Task: estimate the HSE06 result for SnCuNa2Cl6 [R3] (at 0.5 GPa).
Answer: near-Fermi-level density of states (DOS, window half-width ≈ 0.2 eV) 0.176 states/eV per atom

Task: estimate the PBEsol result for GaZnFe4N2 [P-6m2] (remark: doubtful: it relaxed to a cell whose proportions differ from the given one's by over 8%).
Answer: near-Fermi-level density of states (DOS, window half-width ≈ 0.2 eV) 0.728 states/eV per atom, spin polarization ratio near the Fermi energy -29.19 % and maximum local spin moment 0.752 μB

Task: estimate the PBEsol+SOC result for Ni2CoFe [I4/mmm] (ε_biax = -2.4% in the (001) plane).
Answer: near-Fermi-level density of states (DOS, window half-width ≈ 0.2 eV) 0.641 states/eV per atom, maximum local spin moment 2.658 μB and maximum absolute m_orb over all atomic sites 0.071 μB

Q: What does r2SCAN give for rock-salt vanadium(III) nitride (at 4 GPa)?
A: The near-Fermi-level density of states (DOS, window half-width ≈ 0.2 eV) is 0.794 states/eV per atom and the Fermi-surface average of vF is 4.524 10⁵ m/s.

Q: What does HSE06 give for Al2NiCo3 [Cm] (ε_biax = -1.6% in the (100) plane)?
A: The near-Fermi-level density of states (DOS, window half-width ≈ 0.2 eV) is 0.263 states/eV per atom, the spin polarization ratio near the Fermi energy is -11.18 % and the maximum local spin moment is 1.790 μB.

Q: What does WC give for HgKRbSb [P-6m2]?
A: The near-Fermi-level density of states (DOS, window half-width ≈ 0.2 eV) is 0.455 states/eV per atom.

Task: estimate the PBEsol+SOC result for CrO [P42/mmc] (on the lattice of CuO).
Answer: near-Fermi-level density of states (DOS, window half-width ≈ 0.2 eV) 0.739 states/eV per atom, maximum local spin moment 2.814 μB and maximum absolute m_orb over all atomic sites 0.022 μB

Task: estimate the r2SCAN result for Hf4C2AsS [P-6m2] (+1% uniaxial strain along [0001]).
Answer: near-Fermi-level density of states (DOS, window half-width ≈ 0.2 eV) 0.317 states/eV per atom, strain energy Es 1.331 meV atom⁻¹ and uniaxial stress (tension positive) 2.623 GPa

Q: What does PBEsol give for Pt6IrFe [I4/mmm] (ε_biax = +2% in the (001) plane)?
A: The near-Fermi-level density of states (DOS, window half-width ≈ 0.2 eV) is 0.927 states/eV per atom, the spin polarization ratio near the Fermi energy is 12.50 %, the maximum local spin moment is 3.132 μB, the Ku is -4.652 MJ/m³, the atomic orbital magnetic moment (most magnetic element) is 0.070 μB and the strain energy Es is 13.11 meV atom⁻¹.

Q: What does vdW-DF-cx give for ζ-V4C3?
A: The near-Fermi-level density of states (DOS, window half-width ≈ 0.2 eV) is 0.481 states/eV per atom.

Task: estimate the r²SCAN+SOC result for Cu5U [F-43m].
Answer: near-Fermi-level density of states (DOS, window half-width ≈ 0.2 eV) 1.648 states/eV per atom

Q: What does WC give for D022 Pd3Ta [I4/mmm] (+2.4% uniaxial strain parallel to [100])?
A: The near-Fermi-level density of states (DOS, window half-width ≈ 0.2 eV) is 0.375 states/eV per atom and the Fermi-surface average of vF is 5.137 10⁵ m/s.

Task: estimate the LDA result for MnIr2Zn [P4/mmm] (remark: not the ground state).
Answer: near-Fermi-level density of states (DOS, window half-width ≈ 0.2 eV) 0.852 states/eV per atom, Fermi-surface average of vF 3.997 10⁵ m/s and maximum local spin moment 0.000 μB

Q: What does MS-PBEl give for Ni4Fe3W [I4/mmm] (at 8 GPa)?
A: The near-Fermi-level density of states (DOS, window half-width ≈ 0.2 eV) is 0.530 states/eV per atom, the spin polarization ratio near the Fermi energy is 14.87 % and the maximum local spin moment is 2.734 μB.

Task: estimate the r²SCAN-L result for NiY2Ge6 [Amm2] (remark: doubtful: the k-mesh, or the interpolation on it, may be too coarse).
Answer: near-Fermi-level density of states (DOS, window half-width ≈ 0.2 eV) 0.255 states/eV per atom

Q: What does rev-vdW-DF2 give for Fe2AsI [R3m] (at 3 GPa)?
A: The near-Fermi-level density of states (DOS, window half-width ≈ 0.2 eV) is 0.910 states/eV per atom, the Fermi-surface average of vF is 1.630 10⁵ m/s, the spin polarization ratio near the Fermi energy is 47.71 % and the maximum local spin moment is 1.956 μB.

Task: estimate the HSE06+D3(BJ) result for TaSe2 (tantalum(IV) selenide) [R-3m].
Answer: near-Fermi-level density of states (DOS, window half-width ≈ 0.2 eV) 0.394 states/eV per atom

Task: estimate the LDA result for Pd4Co5 [I4/mmm].
Answer: near-Fermi-level density of states (DOS, window half-width ≈ 0.2 eV) 0.965 states/eV per atom, spin polarization ratio near the Fermi energy -71.14 % and maximum local spin moment 1.907 μB

Task: estimate the LDA result for NiFe3Co4 [P-4m2] (at 6 GPa) (remark: doubtful).
Answer: near-Fermi-level density of states (DOS, window half-width ≈ 0.2 eV) 1.675 states/eV per atom, spin polarization ratio near the Fermi energy 4.01 %, maximum local spin moment 1.436 μB, magnetocrystalline anisotropy energy (positive for an easy axis) -0.011 meV atom⁻¹, Ku -0.176 MJ/m³ and atomic orbital magnetic moment (most magnetic element) 0.044 μB

Q: What does r2SCAN give for CoTiY2Si2 [P-4m2] (remark: doubtful)?
A: The near-Fermi-level density of states (DOS, window half-width ≈ 0.2 eV) is 0.856 states/eV per atom.

Task: estimate the BLYP result for CrRh4 [I4/m].
Answer: near-Fermi-level density of states (DOS, window half-width ≈ 0.2 eV) 1.071 states/eV per atom, spin polarization ratio near the Fermi energy 21.83 % and maximum local spin moment 2.251 μB

Task: estimate the HSE06 result for AlNiNbTa [F-43m] (in the TaMoNiAl lattice).
Answer: near-Fermi-level density of states (DOS, window half-width ≈ 0.2 eV) 1.076 states/eV per atom and maximum local spin moment 0.006 μB

Task: estimate the BEEF-vdW result for Sc2SbO2 [I4/mmm].
Answer: near-Fermi-level density of states (DOS, window half-width ≈ 0.2 eV) 0.127 states/eV per atom

Task: estimate the LDA result for In2Cu3 [P-3m1] (in the Ni3In2 lattice).
Answer: near-Fermi-level density of states (DOS, window half-width ≈ 0.2 eV) 0.230 states/eV per atom

Q: What does r2SCAN give for monoclinic CoGe [C2/m]?
A: The near-Fermi-level density of states (DOS, window half-width ≈ 0.2 eV) is 0.502 states/eV per atom.

Task: estimate the PBEsol result for Co3Mo [I4/mmm].
Answer: near-Fermi-level density of states (DOS, window half-width ≈ 0.2 eV) 1.015 states/eV per atom, Fermi-surface average of vF 2.506 10⁵ m/s, spin polarization ratio near the Fermi energy -12.39 % and maximum local spin moment 0.916 μB

Task: estimate the PBEsol result for GaNi3Pd4 [I4/mmm].
Answer: near-Fermi-level density of states (DOS, window half-width ≈ 0.2 eV) 1.340 states/eV per atom, spin polarization ratio near the Fermi energy -61.12 %, maximum local spin moment 0.694 μB and atomic orbital magnetic moment (most magnetic element) 0.068 μB

Q: What does r2SCAN give for PbPt5Ge [P4/mmm]?
A: The near-Fermi-level density of states (DOS, window half-width ≈ 0.2 eV) is 0.138 states/eV per atom, the Voigt–Reuss–Hill shear modulus is 59.72 GPa, the Hill Young's modulus EH is 162.5 GPa, the second-order elastic constant C11 is 263.7 GPa, the second-order elastic constant C12 is 185.5 GPa and the second-order elastic constant C13 is 147.9 GPa.

Task: estimate the LDA result for Al4CuNi2 [R-3m].
Answer: near-Fermi-level density of states (DOS, window half-width ≈ 0.2 eV) 0.342 states/eV per atom

Q: What does MVS give for CdLa3O [Pm-3m] (in the La3ZnO lattice)?
A: The near-Fermi-level density of states (DOS, window half-width ≈ 0.2 eV) is 0.674 states/eV per atom.

Q: What does r2SCAN give for Fe2Mn4GeSi [P-4m2] (ε_biax = -3.6% in the (001) plane) (remark: doubtful)?
A: The near-Fermi-level density of states (DOS, window half-width ≈ 0.2 eV) is 0.308 states/eV per atom, the spin polarization ratio near the Fermi energy is 96.63 % and the maximum local spin moment is 2.761 μB.

Q: What does HSE12 give for Y2Ag4In3 [P-3m1]?
A: The near-Fermi-level density of states (DOS, window half-width ≈ 0.2 eV) is 0.231 states/eV per atom.